Computed values

According to DFT (r2SCAN), MoRh2Pt4 (C2/m) has a shortest Rh–Rh distance of 2.66 Å, a Rh–Pt nearest-neighbor distance of 2.67 Å, a Mo–Rh nearest-neighbor distance of 2.71 Å and a shortest Pt–Pt distance of 2.72 Å.
At the DFT (r2SCAN) level, RhGe13Si17P (P1) shows an average Bader volume of Rh of 23.9 Å3, an average Bader volume of Ge of 22.3 Å3, an average Bader volume of Si of 19.5 Å3 and an average Bader volume of P of 23.1 Å3.
At the DFT (r2SCAN) level, Mg5Al2Sn (I4/mcm) shows a density of states at the Fermi energy of 0.45 per eV per atom.
According to r2SCAN+rVV10, C20H20I2N8 (P-1) has a stiffness coefficient c44 of 11.5 GPa, a stiffness coefficient c55 of 21.0 GPa, a stiffness coefficient c66 of 8.9 GPa, a stiffness coefficient c14 of -10.0 GPa, a stiffness coefficient c15 of 16.6 GPa and a stiffness coefficient c16 of -7.1 GPa.
According to DFT (r2SCAN), BaMg9Pd3 (C2/m) has a stiffness coefficient c11 of 113 GPa, a stiffness coefficient c12 of 22.8 GPa, a stiffness coefficient c13 of 30.1 GPa, a stiffness coefficient c22 of 67.3 GPa, a stiffness coefficient c23 of 47.5 GPa and a stiffness coefficient c33 of 86.1 GPa.
At the r2SCAN+rVV10 level, Cs5Au2HCl (Cmcm) shows an absolute value of the nuclear quadrupole coupling constant of chlorine of 1.74 MHz and a maximum chlorine nuclear quadrupole resonance (NQR) frequency of 0.872 MHz.
At the r2SCAN+rVV10 level, Cs3Na2I3Cl2 (I4/mmm) shows a Vzz at the Na nucleus of 0.71 ×10²¹ V/m², a sodium electric field gradient (EFG) asymmetry parameter of 0.00, an absolute value of the nuclear quadrupole coupling constant of sodium of 1.77 MHz, a maximum sodium nuclear quadrupole resonance (NQR) frequency of 0.887 MHz, a Vzz at the Cl nucleus of -0.69 ×10²¹ V/m² and a chlorine electric field gradient (EFG) asymmetry parameter of 0.00.
According to DFT (r2SCAN), GdScS3 (Pnma) has a conduction-band effective mass along a of 2.0 m_e, an electron m* (∥ c) of 3.2 m_e and a me* along b of 6.1 m_e.
At the hybrid DFT (HSE06) level, AgGa4S7 (Pmn2_1) shows a calculated lowest direct bandgap of 0.51 eV.
According to r2SCAN+rVV10 shifted to the HSE06 gap, Ag3In2GaSe6 (C2) has a long-wavelength refractive index of 2.73, an ε∞ of 7.46, a real part of the complex refractive index at 589 nm of 2.93, a Δn (long-wavelength limit) of 0.019, an optical birefringence at 589 nm of 0.118 and a direct-transition absorption onset at α = 1 × 10⁴ cm⁻¹ of 1.19 eV.
According to r2SCAN+rVV10, Ti(HPO4)2·H2O (P2_1/c) has a stiffness coefficient c44 of 31.3 GPa, a stiffness coefficient c55 of 32.1 GPa, a stiffness coefficient c66 of 57.5 GPa, a stiffness coefficient c15 of -13.6 GPa, a stiffness coefficient c25 of 9.8 GPa and a stiffness coefficient c35 of -3.5 GPa.
At the DFT (r2SCAN) level, PaMnFeP2 (I-4m2) shows a Vzz at the P nucleus of 5.46 ×10²¹ V/m² and a phosphorus electric field gradient (EFG) asymmetry parameter of 0.25.